compound  space group  system  functional  electronic DOS in a window of about ±0.2 eV centered on the Fermi energy [states/eV per atom]
TiSnS2Se2  P2/m  sheet, 1 layer  r²SCAN+rVV10  0.167
VN  P6₃mc  (11-20) surface, 8.9 Å thick film  PBEsol  0.801
rock-salt NbC  Fm-3m  (0 0 1) surface, 4.4 Å thick film  LDA  0.377
fcc Ir  Fm-3m  (110) surface, 16.3 Å film  r²SCAN+rVV10  1.137